Simulation summary

HSE run on Al₄As₂InSb₃ [Cm, monoclinic], uniaxial strain ∥ [010]: +2%, transverse dimensions constant finished: lowest optical phonon at the zone centre (negative if imaginary) = 48.32 cm⁻¹
r²SCAN run on Al₃GaInN₅ [R3m, rhombohedral], under biaxial strain of -1.5% in the (0001) plane finished: lowest optical phonon at the zone centre (negative if imaginary) = 75.15 cm⁻¹, mean lattice thermal conductivity at 300 K = 93.29 W/(m K), lattice thermal conductivity across the c axis at 300 K = 122.6 W/(m K), mean lattice thermal conductivity at 300 K with a single isotope of each element = 96.35 W/(m K)
HSE run on Rb2LiMoF6 [Fm-3m], on the lattice of K2LiMoF6 finished: lowest optical phonon at the zone centre (negative if imaginary) = 104.0 cm⁻¹
r²SCAN run on AuMoTi₂ [Fm3̄m, cubic] finished: lowest optical phonon at the zone centre (negative if imaginary) = 161.0 cm⁻¹